First-principles data

Compound; Case; Functional; Remark; Result
aqueous conversion of [Cu(C2H3N3)(H2O)5]²⁺ (octahedral, doublet, ligand bound by 1 ring N, protonated at ring N) to [Cu(C2H3N3)(H2O)4]²⁺ (square pyramidal, doublet, ligand bound by 1 ring N, protonated at ring N); "balanced by liquid water; ligand, in any protonation state: 1,2,3-triazole"; ωB97M-V/SMD//B3LYP-D4 with no outer waters; not checked against measurements; ΔG° at 25 °C 8.6 kJ mol⁻¹
the gas-phase ion-pair formation e⁻ + Sb(NH2) → Sb⁺ + NH2⁻ + e⁻; -; ωB97M-V//ωB97X-D3(BJ); "not checked against measurements; a ground state's spin is unsure; an atom's spin-orbit lowering may be too small"; thermodynamic energy threshold E_thr at 0 K 10.30 eV
SiO2(101) (α-cristobalite, single SiOH: 4.9 nm⁻²); "Cl atom (in BCl2; bonded to B; one of 2 alike) of the adsorbed product of the step O-H* + BCl3 → O-BCl2* + HCl, surface coverage 0.61 nm⁻²"; r²SCAN+rVV10; the product may have lower forms; "d_Cl-B 1.75 angstrom; vertical offset Δz from the highest non-H atom of the pre-adsorption surface 1.4 angstrom"
aqueous-phase scission of the silicon–oxygen bond in SiF3-OSiH3 (a molecular model for SiO2) by the H2PO4⁻ ion; 3 additional explicit water molecules, 1 M etchant, associative mechanism; r²SCAN-D4/SMD//B3LYP-D4; "this method missed its lab check; no saddle was found, so a constrained structure stands in for it"; Gibbs free energy of the first transition state (Si-O bond formation) relative to the separated reactants at 25 °C 21.6 kJ mol⁻¹
In2O3 (amorphous); In atom (bonded to 6 O at 2.06 to 2.53 Å), undefected host, quenched structure no. 4; HSE06 on r²SCAN geometries; "such values missed their lab check, which had only other elements; a learned potential made the glass"; ¹¹⁵In C_Q 238 MHz
atomic Cl adsorbed on hydroxylated monoclinic HfO2(001), with 7.6 bridging OH per nm²; coverage of 0.95 nm⁻²; r²SCAN+rVV10; not checked against measurements; "adsorption energy E_ads (negative = exothermic) -1.40 eV; binding energy relative to ½ Cl2 (negative = more stable than ½ Cl2) -0.10 eV"
In–Sb bond oxidation in InCl2(H2O)-SbH2 (InSb cluster model) by aqueous Br2; 3 additional explicit water molecules, 1 M etchant, single-step oxidation; ωB97M-V/SMD//B3LYP-D4; "this method missed its lab check; includes the metal's uptake of water; the metal may hold too few waters"; "Gibbs energy change ΔG for forming the prereaction complex from the separated reactants at 25 °C 43.7 kJ mol⁻¹; product-complex free energy at 25 °C, referenced to the free reactants -226.1 kJ mol⁻¹"
a-In–Ga–Zn–O with cation ratio In:Ga:Zn = 3:1:2; "O atom (bonded to 3 In and 1 Ga; 3.25 Å from the defect) at an O vacancy (charge 0; the missing O was bonded to 2 In, 1 Ga and 1 Zn; nearest metals Ga at 1.5 Å, In at 1.9 Å, Zn at 2.0 Å, In at 2.6 Å and Ga at 3.0 Å)"; r²SCAN; "not checked against measurements; a learned potential made the glass; with the core hole its sign may differ"; "initial-state O 1s binding energy relative to the average for oxygen in the defect-free film -0.22 eV; O 1s binding energy shift in the initial-state approximation, relative to the same atom without the defect -0.01 eV"
P42/nmc-phase HfO2 whose cation sites are 9.38% Ni and whose O sites are 4.69% vacant, the vacancies compensating the dopant; fully relaxed, single Hf29Ni3O61 SQS; r²SCAN+rVV10; "not checked against measurements; the tetragonal cell is distorted, and is tetragonal only on average"; "smallest of the three pseudocubic lattice parameters 5.059 angstrom; intermediate pseudocubic lattice parameter 5.061 angstrom; longest edge of the pseudocubic cell 5.067 angstrom"
gaseous ZrHCl2; name: dichlorohydridozirconium; ωB97M-V//ωB97X-D3(BJ); -; energy change on structural relaxation of the cation after vertical ionization -0.39 eV
bcc W(110)/C/bcc W(110) junction with 3.5 C atoms per nm²; bottom-to-top order, close-packed directions parallel; LAK + Landauer transport; "the same calculation in r2SCAN missed its lab check on sharp joins of pure metals; an idealized interface"; "RA 0.619 fΩ m²; mean electron reflectivity 30.1 %; Landauer conductance per unit cross-sectional area 0.4866 ×10¹⁵ S/m²"
Zr(NEtMe)4 adsorbed on Si(100)-(2×1), with one H on each dimer atom; molecular adsorption, coverage 0.42 nm⁻²; RPBE-D3//r²SCAN+rVV10; not checked against measurements; adsorption energy E_ads (negative = exothermic) -0.64 eV